formula & symmetry & system & theory & remark & result \\
\hline
NiIrGe$_{2}$ & Pmc2$_{1}$ & neutral V$_\text{Ge}$ (next to 2 Ge, 4 Ir and 2 Ni), relative to the pure elements, supercell of 32 atoms & PET-OMAD-S (machine-learned potential) & - & formation energy E$_{f}$ 2.82 eV \\
ZnNi$_{2}$Co$_{3}$Si$_{9}$ & C2/c & widely separated impurity pair & r2SCAN & - & density of states within about 0.4 eV of the Fermi energy 0.301 states/eV per atom \\
AgPt$_{8}$ & P$\bar{3}$1m & - & HSE06 & - & calculated E$_{g}$ 0.00 eV \\
Al$_{2}$VTi & I4/mmm & (100) surface plane, slab thickness = 5.8 Å & r2SCAN+SOC & doubtful: the cells may be in different spin or electronic states, so their differences needn't come from the stated change & density of states within about 0.2 eV of the Fermi energy 0.549 states/eV per atom \\
Al$_{4}$Ag$_{4}$CaSr & Imma & - & PET-MAD-S 1.6 (machine-learned potential) & - & bulk modulus B 62 GPa \\
Ga$_{3}$V$_{5}$ & I$\bar{4}$m2 & neutral H$_\text{i}$, 32-site supercell & PBEsol & - & density of states within about 0.4 eV of the Fermi energy 0.748 states/eV per atom \\
Y3ZrAs4 & Cmmm & Zn substituting for As (next to 4 Y and 2 Zr), 1 in 16 & r2SCAN-L & doubtful: the average over energy may be far from the value at the Fermi level itself, and can even change the other way & density of states within about 0.4 eV of the Fermi energy 0.282 states/eV per atom \\
CuNbO3 & P-1 & (010) surface, 13.5 Å film & PBEsol & - & surface formation energy 0.72 J/m^2 \\
ZnCd$_{5}$S$_{2}$Te$_{4}$ & Pm & - & HSE06 & - & calculated largest E$_{g}$ near the Fermi energy 1.266 eV; calculated occupied-unoccupied gap 1.266 eV \\
HfZrNi4 & F-43m & neutral Ni vacancy, 24-atom cell & rev-vdW-DF2 & - & density of states within about 0.4 eV of the Fermi energy 0.953 states/eV per atom \\
CdZn3Te4 & P1 & neutral Cd-on-Zn antisite (site 2 of 3), 32-atom cell, from the pure elements & WC & doubtful: it includes the strain energy of another functional's geometry & formation energy E$_{f}$ -0.05 eV \\
In$_{2}$Ca$_{2}$LiNaF$_{12}$ & P3 & - & TM & - & conduction-band effective mass 0.55 m0 \\
TaCoTe5 & Cmcm & sheet, 1 layer & r2SCAN & doubtful: it includes the strain energy of another functional's geometry & ΔE$_{f}$ -0.21 eV per atom \\
MoTi$_{2}$S$_{6}$ & - & isolated sheet & GFN1-xTB (tight binding) & doubtful: the average over energy may be far from the value at the Fermi level itself, and can even change the other way & density of states within about 0.4 eV of the Fermi energy 0.889 states/eV per atom \\
CaRhSn2 & Cmcm & (001) surface, 14.9 Å film & r2SCAN & - & work function 4.11 eV \\
A15 SnTa$_{3}$ & - & - & LDA & - & density of states within about 0.4 eV of the Fermi energy 1.015 states/eV per atom \\